Computed values

DFT-PBEsol run on AuFePd₃ (space group #15) finished: B0 = 194 GPa
DFT-r2SCAN run on Rh4Ni (space group C2/m) (remark: doubtful) finished: B0 = 262 GPa
PET-MAD-S 1.6 (machine-learned potential) run on AgCuSn (space group #216) finished: B0 = 78 GPa
DFT-PBEsol run on In4PAsSb2 (space group Amm2) finished: B0 = 50 GPa
PET-OMat-S (machine-learned potential) run on Al₆Co₂RhRu₃ (space group #65) finished: B0 = 184 GPa
PET-MAD-S 1.6 (machine-learned potential) run on AgCdRbSe₂ (space group #119) finished: B0 = 26 GPa
PET-OMAD-S (machine-learned potential) run on Hf₈Ti (space group #191) finished: B0 = 103 GPa
DFT-PBEsol run on Ba6IrPt (space group R-3) finished: B0 = 16 GPa
SevenNet-0 (machine-learned potential) run on Ca₄CoMnO₁₂Ta₂ (space group #2) finished: B0 = 118 GPa
SevenNet-l3i5 (machine-learned potential) run on Au₂CuSr (space group #166) finished: B0 = 61 GPa
DFT-PBEsol run on Au₂In₃Sb (space group #115) finished: B0 = 74 GPa
Stillinger-Weber (force field) run on Cd₄SeTe₃ (space group #38) finished: B0 = 45 GPa
PET-OMat-S (machine-learned potential) run on Ag₃Co₅ (space group #156) finished: B0 = 137 GPa
SevenNet-l3i5 (machine-learned potential) run on COZr₄ (space group #10) finished: B0 = 144 GPa
rev-vdW-DF2 run on PdS₄Sn (space group #2) finished: B0 = 45 GPa
DFT-r2SCAN run on InAl3N2P2 (space group P3m1) finished: B0 = 111 GPa